α-quartz SiO2 (space group P3221), C on O's site next to C on Si's site, charge 0, atom: C with 1 C at 1.36 Å, 1 O at 1.40 Å and 1 Si at 1.88 Å, part of the defect by PBEsol ΔSCF on r²SCAN geometries (remark: such values missed their lab check) → C 1s XPS chemical shift vs. C on the Si site (q = 0) -6.54 eV